First-principles data

| Formula | Symmetry | Case | Functional | Calculated energy band gap [eV] |
|---|---|---|---|---|
| monoclinic RbC2O2 | C2/m | lattice fixed to that of CsC2O2 | DD-RSH-CAM | 6.35 |